DFT results

* Ag5Cl4H (space group #139): DFT (PBEsol) (remark: doubtful: it relaxed to a cell whose proportions differ from the given one's by over 8%) electron band mass 0.26 m0
* WMo2Se4Te2 (space group P3m1), +3.6% uniaxial strain along [11-20]: r2SCAN+D3(BJ) electron band mass 0.65 m0
* Br4HgIn (space group #2): HSE06+D3(BJ) electron band mass 0.82 m0
* Tl2S5 (dithallium pentasulfide) (space group #12): DFT (PBEsol) (remark: doubtful: the gap is so narrow that the bands may be inverted) electron band mass 0.25 m0
* CdCl3Li (space group #12): r2SCAN+rVV10 electron band mass 0.49 m0
* BaK2MnO8V2 (space group #164), +2% biaxial strain in the (11-20) plane, other dimensions held: EV93 electron band mass 1.94 m0
* ClCs2F3Pd (space group #38): DFT (PBEsol) (remark: doubtful) electron band mass 2.34 m0
* Ag2LiSe2Tl (space group #164): r2SCAN meta-GGA electron band mass 0.07 m0
* CaPdO3 (space group P63/mmc): r2SCAN-L electron band mass 0.95 m0
* Br2O4Pb2SnTe (space group #38), +2.4% biaxial strain in the (100) plane, other dimensions held: r2SCAN+SOC electron band mass 0.37 m0
* YOBr (space group P4/nmm): vdW-DF2 electron band mass 0.52 m0
* La4PdO7 (space group C2/m), -1.5% uniaxial strain along [100]: DFT (PBEsol) electron band mass 0.47 m0
* BiGaHf2Pt2 (space group #115): DFT (PBEsol) electron band mass 0.14 m0
* AsNa6PS8 (space group #6), +2% uniaxial strain along [001]: DFT (PBEsol) (remark: doubtful) electron band mass 1.74 m0
* Ag3I2ClBr6 (space group C2/m): DFT (PBEsol) (remark: doubtful: the gap is so narrow that the bands may be inverted) electron band mass 0.23 m0
* ZnTe (zinc telluride), +1.12% shear strain between [110] and [001]: r2SCAN meta-GGA electron band mass 0.11 m0 [measured: unstrained ZnTe (F-43m): electron mass 0.12 m_e (weighted average over directions)]
* HfTiO4 (space group P-421m): DFT (PBEsol) (remark: doubtful) electron band mass 3.67 m0
* ZrSn3S7Se (space group R3m): DFT (PBEsol) electron band mass 0.43 m0
* CdCsN3O6 (space group #146): DFT-LDA (remark: doubtful) electron band mass 7.39 m0
* MgMnSe2 (space group #115), +2% biaxial strain in the (001) plane, other dimensions held: HSE06 hybrid DFT (remark: doubtful) electron band mass 0.17 m0
* RhC6N6H3 (space group #162), +1.2% biaxial strain in the (0001) plane: rVV10 (remark: doubtful: it relaxed to a cell whose proportions differ from the given one's by over 8%) electron band mass 2.06 m0
* As3I2NaO4 (space group #38): r2SCAN meta-GGA electron band mass 0.32 m0
* BiS5Sc3Se (space group #11): r2SCAN meta-GGA electron band mass 1.34 m0
* t-elemental selenium, +4.5% shear strain between [11-20] and [0001]: mBJ electron band mass 0.42 m0
* C18H4Cl4Sb4S4 (space group #2): rVV10 (remark: doubtful: the cells may differ in a second way, such as a distortion that only some of them made, so their differences needn't come from the stated change) electron band mass 1.26 m0
* BeCd4Se3Te2 (space group #44): DFT (PBEsol) electron band mass 0.08 m0
* Hf2S2Se4Sn (space group #156), at 1 GPa: rev-vdW-DF2 (remark: doubtful: the gap is so narrow that the bands may be inverted) electron band mass 0.42 m0
* As2Li4Sr (space group #166): PBEsol+D3(BJ) electron band mass 0.38 m0
* CdSe7Zn6 (space group #160), +1.5% biaxial strain in the (0001) plane: r2SCAN+D3(BJ) electron band mass 0.12 m0
* BAl2N2As (space group P3m1): r2SCAN meta-GGA electron band mass 0.28 m0
* SrO2 (strontium dioxide) (space group #62), at 10 GPa: DFT (PBEsol) (remark: doubtful) electron band mass 1.11 m0
* AuBiCs2 (space group #63): SG4 electron band mass 0.21 m0